compound & space group & system & method & result \\
\hline
Ga3P2As & P3m1 & +3% biaxial strain in the (0001) plane & GFN1-xTB (tight binding) & strain energy 16.58 meV/atom; mean in-plane stress σ_∥ (positive = tensile) 3.691 GPa \\
cobalt phosphosulfide & #31 & +2% strain along [100], no Poisson relaxation & LDA & strain energy 5.128 meV/atom; tension-positive uniaxial stress 6.301 GPa \\
SnGeSi6 & P-42m & +1.2% biaxial strain in the (001) plane & r2SCAN & strain energy 3.055 meV/atom; mean in-plane stress σ_∥ (positive = tensile) 1.846 GPa \\
silver tungsten sulfide & #121 & +2% uniaxial deformation along [100] & r²SCAN+rVV10 & strain energy 1.928 meV/atom; tension-positive uniaxial stress 1.272 GPa \\
InGa₃AlSb₅ & #160 & (0001) biaxial strain, ε = +1% & r²SCAN+SOC & strain energy 2.083 meV/atom; mean in-plane stress σ_∥ (positive = tensile) 1.085 GPa \\
hexagonal delafossite YCuO₂ & - & (0001) biaxial strain, ε = -1% & TM & strain energy 2.221 meV/atom; mean in-plane stress σ_∥ (positive = tensile) -1.953 GPa \\
SO3 & P21/c & +3% biaxial strain in the (010) plane & PET-OMAD-S+D3(BJ) (machine-learned potential) & strain energy 1.323 meV/atom; mean in-plane stress σ_∥ (positive = tensile) 0.445 GPa \\
Cu₂CdSiSe₄ & #31 & +3% strain along [010], no Poisson relaxation & SevenNet-l3i5 (machine-learned potential) & strain energy 5.009 meV/atom; tension-positive uniaxial stress 2.275 GPa \\
ZnIn₂SnO₆ & #146 & +2.4% strain along [0001], no Poisson relaxation & MACE-MPA-0 (machine-learned potential) & strain energy 4.059 meV/atom; tension-positive uniaxial stress 4.214 GPa \\
TaW₄ & #166 & (112̄0) biaxial strain, ε = -1% & PET-OMAD-S (machine-learned potential) & strain energy 4.322 meV/atom; mean in-plane stress σ_∥ (positive = tensile) -4.392 GPa \\
Sn₃SiGe₄ & #38 & (100) biaxial strain, ε = +0.5% & GFN1-xTB (tight binding) & strain energy 0.346 meV/atom; mean in-plane stress σ_∥ (positive = tensile) 0.473 GPa \\
β-mercuric sulfide & - & (001) biaxial strain, ε = +2% & WC & strain energy 2.726 meV/atom; mean in-plane stress σ_∥ (positive = tensile) 0.879 GPa \\